DFT results

Compound  Case  Method  Remark  Result
ligand redistribution SiF4(g) + AlH(CH3)2(g) → SiHF3(g) + Al(CH3)2F(g)  -  ωB97X-D3(BJ)  -  Si-H distance (new bond in the first product) 1.46 Å; Si-H Mayer bond order (new bond in the first product) 0.97; Hirshfeld charge on the Si in the first product 0.61 e; Al-F distance (new bond in the second product) 1.67 Å; Al-F Mayer bond order (new bond in the second product) 1.06; Hirshfeld charge on the Al in the second product 0.65 e
gaseous SiH2(OMe)⁺  singlet, cation of: dihydrido(methoxo)silicon  ωB97X-D3(BJ)  -  Si-H distance (center to ligand) 1.468 Å; Si-O distance 1.555 Å; H-Si-H angle 124 degrees; smallest H-Si-O angle 116 degrees; largest H-Si-O angle 120 degrees
second intermediate in the aqueous oxidation of the Si-H bond of Si(SiH3)(OH)2-H (a cluster model of silicon) by peracetic acid  3 further explicit waters, etchant at 1 mol/L, multistep oxidation; at this point: adduct  B3LYP-D4/C-PCM  -  Si-H distance (bond to the leaving group) 1.479 Å
the transition state of the gas-phase protolysis SiHCl3 + HCl → SiCl4 + H2  singlet path  ωB97X-D3(BJ)  -  Si-H distance (breaking bond) 1.66 Å; Si-H Mayer bond order (breaking bond) 0.47; H-Cl distance (breaking bond) 1.64 Å; H-Cl Mayer bond order (breaking bond) 0.32; Si-Cl distance (forming bond) 2.42 Å; Si-Cl Mayer bond order (forming bond) 0.68
ligand redistribution SiH2Cl2(g) + AlH3(g) → SiH3Cl(g) + AlH2Cl(g)  -  ωB97X-D3(BJ)  -  Si-H distance (new bond in the first product) 1.48 Å; Si-H Mayer bond order (new bond in the first product) 0.95; Hirshfeld charge on the Si in the first product 0.34 e; Al-Cl distance (new bond in the second product) 2.10 Å; Al-Cl Mayer bond order (new bond in the second product) 1.18; Hirshfeld charge on the Al in the second product 0.52 e
entrance-channel complex of the gas-phase Co(CO)2(NO) + SiH2Cl2 → CoH(SiHCl2)(CO)2(NO) oxidative addition  singlet state  ωB97X-D3(BJ)  spin-contaminated  Si-H distance (bond that the reaction breaks) 1.47 Å; Si-H Mayer bond order (bond that the reaction breaks) 0.94; Co-Si distance (bond that the reaction forms) 3.22 Å; Co-Si Mayer bond order (bond that the reaction forms) 0.04; Co-H distance (bond that the reaction forms) 3.35 Å; Co-H Mayer bond order (bond that the reaction forms) 0.00
addition reaction WOF4 + SiH4 → WH(SiH3O)F4 in the gas phase  -  ωB97X-D3(BJ)  -  Si-H distance (broken bond, in the product) 3.56 Å; Si-H Mayer bond order (broken bond, in the product) 0.00; W-H distance (new bond in the product) 1.72 Å; W-H Mayer bond order (new bond in the product) 0.95; Si-O distance (new bond in the product) 1.68 Å; Si-O Mayer bond order (new bond in the product) 0.91
entrance-channel complex of the gas-phase RhCl(CO)2 + SiH2Cl2 → RhH(SiHCl2)Cl(CO)2 oxidative addition  singlet state  ωB97X-D3(BJ)  -  Si-H distance (bond that the reaction breaks) 1.46 Å; Si-H Mayer bond order (bond that the reaction breaks) 0.95; Rh-Si distance (bond that the reaction forms) 3.61 Å; Rh-Si Mayer bond order (bond that the reaction forms) 0.00; Rh-H distance (bond that the reaction forms) 3.97 Å; Rh-H Mayer bond order (bond that the reaction forms) 0.00
gaseous i-Si4H10⁺  doublet, cation of: isotetrasilane  ωB97X-D3(BJ)  -  Si-H distance (center to ligand) 1.481 Å; shortest Si-Si distance (center to ligand) 2.340 Å; longest Si-Si distance (center to ligand) 2.431 Å; smallest H-Si-Si angle (at the central atom) 108 degrees; largest H-Si-Si angle (at the central atom) 120 degrees; smallest Si-Si-Si angle (at the central atom) 78 degrees
gaseous SiH2(SiMe3)⁻  singlet, anion of: dihydrido(trimethylsilyl)silicon  ωB97X-D3(BJ)  -  Si-H distance (center to ligand) 1.539 Å; Si-Si distance 2.331 Å; H-Si-H angle (at the central atom) 96 degrees; H-Si-Si angle (at the central atom) 93 degrees
first transition state in the aqueous oxidation of the Si-H bond of Si(OSiH3)2(SiH3)-H (a cluster model of silicon's native oxide) by peracetic acid  3 further explicit waters, etchant at 1 mol/L, multistep oxidation; at this point: Si-O forms and 2 H transfers  B3LYP-D4/C-PCM  -  Si-H distance (bond to the leaving group) 1.487 Å; magnitude of the imaginary frequency 474 cm-1; Si-O distance (forming bond) 1.942 Å; angle between the forming bond and the bond to the leaving group 78 degrees
intermediate in the aqueous oxidation of the Si-H bond of SiH2F-H by HO2⁻  3 further explicit waters, etchant at 1 mol/L, multistep oxidation; at this point: adduct  B3LYP-D4/C-PCM  -  Si-H distance (bond to the leaving group) 1.491 Å; Si-O distance (new bond) 1.850 Å; angle between the new bond and the bond to the leaving group 92 degrees
first-order saddle point on the gas-phase addition pathway from VOCl3 + SiH4 to VH(SiH3O)Cl3  on the singlet potential energy surface  ωB97X-D3(BJ)  -  Si-H distance (breaking bond) 1.83 Å; Si-H Mayer bond order (breaking bond) 0.29; V-H distance (forming bond) 1.64 Å; V-H Mayer bond order (forming bond) 0.63; Si-O distance (forming bond) 1.95 Å; Si-O Mayer bond order (forming bond) 0.55
second transition state in the aqueous cleavage of the Si-H bond of SiF3-H by OH⁻  3 further explicit waters, etchant at 1 mol/L, associative path; at this point: Si-O forms, Si-H breaks and 3 H transfers  B3LYP-D4/C-PCM  -  Si-H distance (bond to the leaving group) 1.634 Å; magnitude of the imaginary frequency 607 cm-1; Si-O distance (forming bond) 1.768 Å; angle between the forming bond and the bond to the leaving group 91 degrees
gaseous SiHMeCl⁺  singlet, cation of: chlorohydrido(methyl)silicon  ωB97X-D3(BJ)  -  Si-H distance (center to ligand) 1.467 Å; Si-C distance 1.810 Å; Si-Cl distance 1.955 Å; C-Si-Cl angle 122 degrees; C-Si-H angle 123 degrees; Cl-Si-H angle 115 degrees
second transition state in the aqueous cleavage of the Si-H bond of Si-H on the dimer of a nine-atom cage cut from Si(100) and capped with H (a cluster model of silicon) by F⁻  3 further explicit waters, etchant at 1 mol/L, associative path; at this point: Si-F forms, Si-O breaks and 3 H transfers  B3LYP-D4/C-PCM  -  Si-H distance (bond to the leaving group) 1.532 Å; magnitude of the imaginary frequency 409 cm-1; Si-F distance (forming bond) 1.998 Å; angle between the forming bond and the bond to the leaving group 85 degrees
first transition state in the aqueous cleavage of the Si-H bond of Si-H on the dimer of a nine-atom cage cut from Si(100) and capped with H (a cluster model of silicon) by F⁻  3 further explicit waters, etchant at 1 mol/L, associative path; at this point: Si-O forms and 2 H transfers  B3LYP-D4/C-PCM  -  Si-H distance (bond to the leaving group) 1.488 Å; magnitude of the imaginary frequency 533 cm-1; Si-O distance (forming bond) 2.163 Å; angle between the forming bond and the bond to the leaving group 83 degrees
gaseous SiH3(OPh)  name: (phenoxy)silane  ωB97X-D3(BJ)  -  Si-H distance (center to ligand) 1.486 Å; Si-O distance 1.656 Å; smallest H-Si-H angle 109 degrees; largest H-Si-H angle 111 degrees; smallest H-Si-O angle 105 degrees; largest H-Si-O angle 111 degrees
reactant complex of the gas-phase ligand exchange SiH3N(CH3)2 + Al(N(CH3)2)3 → SiH2(N(CH3)2)2 + AlH(N(CH3)2)2  singlet state  ωB97X-D3(BJ)  -  Si-H distance (bond that the reaction breaks) 1.49 Å; Si-H Mayer bond order (bond that the reaction breaks) 0.93; Al-N distance (bond that the reaction breaks) 1.90 Å; Al-N Mayer bond order (bond that the reaction breaks) 0.75; Si-N distance (bond that the reaction forms) 2.17 Å; Si-N Mayer bond order (bond that the reaction forms) 0.43
the intermediate in the aqueous oxidation of the Si-H bond of Si(GeH3)(SiH3)(OH)-H (a cluster model of SiGe) by HO2⁻  3 further explicit waters, etchant at 1 mol/L, multistep oxidation; at this point: adduct  B3LYP-D4/C-PCM  -  Si-H distance (bond to the leaving group) 1.491 Å
gaseous SiH2(SMe2)  -  PBE0-D3(BJ)  -  Si-H distance (centre to ligand) 1.530 Å; Si-S distance (centre to ligand) 2.297 Å; intrinsic atomic orbital charge on the central Si -0.10 e; Bader charge on the central Si 1.35 e
the first transition state in the aqueous cleavage of the Si-H bond of Si(GeH3)2(SiH3)-H (a cluster model of SiGe) by HF2⁻  3 further explicit waters, etchant at 1 mol/L, associative path; at this point: Si-F forms and 2 H transfers  B3LYP-D4/C-PCM  -  Si-H distance (bond to the leaving group) 1.486 Å; magnitude of the imaginary frequency 94 cm-1; Si-F distance (forming bond) 2.076 Å; angle between the forming bond and the bond to the leaving group 83 degrees
the first transition state in the aqueous cleavage of the Si-H bond of Si(OH)-H on an edge of a ten-atom cage cut from silicon and capped with H, as on a (100) face (a cluster model of silicon) by OH⁻  3 further explicit waters, etchant at 1 mol/L, associative path; at this point: Si-O forms  B3LYP-D4/C-PCM  -  Si-H distance (bond to the leaving group) 1.517 Å; magnitude of the imaginary frequency 126 cm-1; Si-O distance (forming bond) 2.479 Å; angle between the forming bond and the bond to the leaving group 173 degrees
the second transition state in the aqueous oxidation of the Si-H bond of Si(OH)F2-H by peracetic acid  3 further explicit waters, etchant at 1 mol/L, multistep oxidation; at this point: H transfer  B3LYP-D4/C-PCM  -  Si-H distance (bond to the leaving group) 1.474 Å; magnitude of the imaginary frequency 474 cm-1
the first transition state in the aqueous cleavage of the Si-H bond of Si(GeH3)F2-H (a cluster model of SiGe) by HF2⁻  3 further explicit waters, etchant at 1 mol/L, associative path; at this point: Si-F forms  B3LYP-D4/C-PCM  -  Si-H distance (bond to the leaving group) 1.468 Å; magnitude of the imaginary frequency 84 cm-1; Si-F distance (forming bond) 2.358 Å; angle between the forming bond and the bond to the leaving group 77 degrees
gaseous SiH(NMe2)3  -  PBE0-D3(BJ)  -  Si-H distance (centre to ligand) 1.490 Å; Si-N distance (centre to ligand) 1.720 Å; intrinsic atomic orbital charge on the central Si 1.27 e; Bader charge on the central Si 3.05 e
the third intermediate in the aqueous oxidation of the Si-H bond of SiHF2-H by HO2⁻  3 further explicit waters, etchant at 1 mol/L, multistep oxidation; at this point: adduct  B3LYP-D4/C-PCM  -  Si-H distance (bond to the leaving group) 1.478 Å; Si-O distance (new bond) 1.954 Å; angle between the new bond and the bond to the leaving group 82 degrees
second intermediate in the aqueous cleavage of the Si-H bond of Si(OSiH3)3-H (a cluster model of silicon's native oxide) by OH⁻  3 further explicit waters, etchant at 1 mol/L, associative path; at this point: with the bond broken and a new group on the center  B3LYP-D4/C-PCM  -  Si-H distance (bond to the leaving group) 4.370 Å
transition state of the gas-phase reaction MoH2Cp2 + Si(NH2)4 → MoH(NH2)Cp2 + SiH(NH2)3  singlet path; second reactant: a molecular model of an amino group; surface modeled: silicon nitride  ωB97X-D3(BJ)  -  Si-H distance (forming bond) 1.65 Å; Si-H Mayer bond order (forming bond) 0.63
an intermediate of the gas-phase oxidative addition RhCl(PF3) + SiH2Cl2 → RhH(SiHCl2)Cl(PF3)  triplet, with both the old and the new bonds  ωB97X-D3(BJ)  -  Si-H distance (bond that the reaction breaks) 1.56 Å; Si-H Mayer bond order (bond that the reaction breaks) 0.67; Rh-Si distance (bond that the reaction forms) 2.51 Å; Rh-Si Mayer bond order (bond that the reaction forms) 0.40; Rh-H distance (bond that the reaction forms) 1.81 Å; Rh-H Mayer bond order (bond that the reaction forms) 0.31
first transition state in the aqueous oxidation of the Si-H bond of Si(GeH3)F2-H (a cluster model of SiGe) by H2O2  3 further explicit waters, etchant at 1 mol/L, multistep oxidation; at this point: Si-O forms and H transfer  B3LYP-D4/C-PCM  -  Si-H distance (bond to the leaving group) 1.482 Å; magnitude of the imaginary frequency 398 cm-1; Si-O distance (forming bond) 1.936 Å; angle between the forming bond and the bond to the leaving group 80 degrees
gaseous SiHF3⁻  doublet, anion of: trifluorosilane  ωB97X-D3(BJ)  the ion is at best metastable  Si-H distance 1.508 Å; shortest Si-F distance (center to ligand) 1.653 Å; longest Si-F distance (center to ligand) 1.707 Å; smallest F-Si-F angle 94 degrees; largest F-Si-F angle 166 degrees; smallest F-Si-H angle 94 degrees